Simulation summary

tetragonal magnesium cadmium sulfide MgCdS2 (space group P-4m2, tetragonal) was studied in HSEsol, where its magnetization M equals 0.00 μ_B/atom.
Within r²SCAN, tetragonal Hf2MnPb2 intermetallic (space group I4/mmm, tetragonal) is found to have a magnetization M of 0.46 μ_B/atom.
orthorhombic BeAl2SiO6 (space group Pna2_1, orthorhombic) was studied in r²SCAN, where its magnetization M equals 0.00 μ_B/atom.
hexagonal technetium nitride Tc3N (space group P6_322, hexagonal) was studied in r²SCAN, where its magnetization M equals 0.00 μ_B/atom.